Calculated properties

With rev-vdW-DF2, we obtain for MoO2Br2 adsorbed on Si-terminated Mo3Si(110) precovered with 5.9 I per nm² (1.35 nm² cell) (remark: the layer rearranges into a higher form than its reference, and a lower one may exist) a Mo-O bond length within the adsorbate of 2.12 Å.